{"compound": "monoclinic MnTaSe5", "space_group": "#11", "system": "uniaxial strain ∥ [010]: -0.75%", "method": "rVV10", "remark": "not the ground state", "longest distance from Se to its first shell of neighbours [Å]": 2.818, "mean transverse strain [%]": 0.194}